crystal, theory, remark, mass density (ρ) [g cm⁻³], Young's modulus E [GPa], average CN, bond length (mean) [angstrom], formation energy [eV per atom]
a-Ga₂₈Ge₂₂Te₁₅Se₃₅, r2SCAN+rVV10, a learned potential made the glass, 5.007, 37.9, 3.27, 2.532, -0.306
amorphous Si15S51Se34, r2SCAN+rVV10, a learned potential made the glass, 2.717, 10.2, 2.30, 2.191, -0.206